NaAlSi3O8 (P-1), free holes
functional: HSE06 + SOC
remark: The holes are so heavy that they may hop rather than move in bands, which the calculation assumes
Seebeck coefficient (1e+18 cm⁻³ doping, 300 K): 731 uV/K
Seebeck coefficient (1e+19 cm⁻³ doping, 300 K): 533 uV/K
Seebeck coefficient (1e+20 cm⁻³ doping, 300 K): 335 uV/K
Seebeck coefficient (1e+21 cm⁻³ doping, 300 K): 144 uV/K

hexagonal Rb3Sb
functional: r2SCAN and r2SCAN+rVV10
high-frequency dielectric constant: 6.18
ε_ionic: 5.76
refr. index: 2.49
linear birefringence: 0.173
optical reflectivity at photon energies below Eg: 0.182
electronic polarizability: 29.0 Å³ per formula unit

Cd5OS4 (I-4m2), 300 K
functional: r2SCAN
lattice thermal conductivity (kL): 5.9 W/(m K)
phonon thermal conductivity of the isotopically pure crystal: 6.1 W/(m K)
lattice thermal conductivity at a crystallite size of 100 nm: 3.4 W/(m K)
lattice thermal diffusivity: 3.6 mm²/s
heat capacity at constant volume (Cv): 1.64 MJ/(m³ K)
heat-capacity-weighted anharmonic phonon linewidth as a percentage of frequency: 1.3

TiS3 (P2_1/m), 300 K
functional: r2SCAN+rVV10
median velocity of phonons carrying heat along the best-conducting direction: 3.1 km/s
median lifetime of heat-carrying phonons along the direction of highest thermal conductivity: 8.0 ps

α-HIO3
functional: r2SCAN+rVV10 and r2SCAN
mean polar LO phonon energy: 58 meV

MnS2 (P-3m1)
functional: r2SCAN+rVV10
DOS-weighted average phonon frequency ωav: 250 cm^-1
Debye temp. (from avg. phonon frequency): 479 K
width of the largest phonon bandgap: 30 cm^-1
E_ZPE: 46.4 meV/atom
heat capacity per unit mass at constant volume and 298 K: 0.552 kJ/(kg K)

RbBe2F5 (C2)
functional: r2SCAN
maximum Pockels coefficient r_max: 0.59 pm/V
largest EO figure of merit n³r: 1.46 pm/V
highest n³r normalized by the relative permittivity in the field direction: 0.32 pm/V

MgCd4Se5 (R3m), free holes
functional: HSE06 + SOC
Seebeck coefficient (1e+18 cm⁻³ doping, 900 K): 647 uV/K
Seebeck coefficient (1e+19 cm⁻³ doping, 900 K): 450 uV/K
Seebeck coefficient (1e+20 cm⁻³ doping, 900 K): 263 uV/K
Seebeck coefficient (1e+21 cm⁻³ doping, 900 K): 121 uV/K